Computed values

When an O vacancy with added 2 H near the interface of SiO2 on Si(001) (model 3) (1.8 Å deep in a-SiO2, measured from interface 1) is calculated with r2SCAN (remark: one site in one model; shallow levels aren't counted; its depth differs with its charge), the stable charge state throughout the Si band gap is 0.00 e.
When a substitutional rhodium impurity at the antimony site in orthorhombic Sb2Se3 (4c site, 5-fold coordinated by selenium, average site–Se distance 2.84 Å) is calculated with r2SCAN+rVV10 (remark: this charge state isn't settled), the Q_Bader(Rh), q = +2 is 0.39 e, the Q_Bader(Rh), q = 0 is 0.36 e and the Q_Bader(Rh), q = -4 is -0.18 e.
We ran LAK with a full core hole on r2SCAN geometries on an O atom (of a hydroxyl; neighbours In at 2.20 Å (which has 5 O), In at 2.22 Å (5 O), In at 2.40 Å (6 O); H at 1.003 Å; 1.0 Å from the defect) at interstitial H (charge +1; as a hydroxyl; nearest metals In at 2.6 Å, Ga at 2.7 Å, In at 2.7 Å, In at 2.8 Å and In at 2.8 Å) in In-Ga-Zn oxide (amorphous, 3:1:1 metal atomic ratio) (remark: such values missed their lab check; a learned potential made the glass) and found that its change in oxygen K-edge X-ray absorption onset energy from that of the same atom without the defect is 1.55 eV and its E_centroid(with defect) − E_centroid(without defect) for the same atom's O K-edge absorption is 0.88 eV.
We ran DD-PBE0 on HSE06 geometries on a substitutional hafnium impurity at the zirconium site adjacent to a substitutional titanium impurity at the zirconium site in monoclinic ZrO2 (charge -1, spin 1/2, about C1 symmetry, nucleus: Ti with 7 O at 2.03 to 2.34 Å, part of the defect and with the most spin) (remark: not checked against measurements) and found that its ⁴⁷Ti quadrupolar coupling constant is 62.1 MHz.
When a substitutional nitrogen impurity at the arsenic site adjacent to an arsenic vacancy defect in ZB GaAs (charge +3, Cs symmetry, local vibrational mode: the 2nd highest of 3) is calculated with r2SCAN, the harmonic vibrational frequency is 449 cm-1, the harmonic frequency calculated in the 64-atom host supercell with one k-point is 451 cm-1 and the harmonic vibrational frequency with the defect's ¹⁴N replaced by ¹⁵N is 435 cm-1.
We ran ωB97X-D3(BJ) on the protonolysis reaction RuCl4(g) + H2O2(g) → Ru(OOH)Cl3(g) + HCl(g) and found that its length of the reacting H–O bond in the second reactant is 0.97 Å and its MBO of the reacting H–O bond in reactant 2 is 0.98.
When gaseous Mn(EtCp)(OH)⁺ (quintet, cation of: (ethylcyclopentadienyl)(hydroxo)manganese) is calculated with ωB97X-D3(BJ), the zero point energy (ZPE) is 4.157 eV.
When a substitutional lanthanum impurity at the strontium site adjacent to an oxygen vacancy defect in tetragonal SrTiO3 (I4/mcm, No. 140) (charge +3, on the O site with 2 Ti at 1.96 Å and 4 Sr at 2.67 to 2.85 Å, atom: Ti with 5 O at 1.78 to 1.95 Å, 2.1 Å from the defect) is calculated with PBEsol ΔSCF on r2SCAN geometries (remark: such values missed their lab check, which had only other elements), the Ti 2p binding energy shift with respect to the pristine bulk is -0.21 eV.